Q: What does HSE06 give for iron at an interstitial site (Feᵢ) in c-BN (in the q = +2 charge state) (remark: from a small supercell, whose images affect the defect strongly)?
A: The Fe-B bond length (4 nearest B atoms) is 1.80 Å, the Fe-N bond length (3 nearest N atoms) is 1.88 Å and the interatomic distance r between Fe and its 4th–6th closest N atoms is 1.90 Å.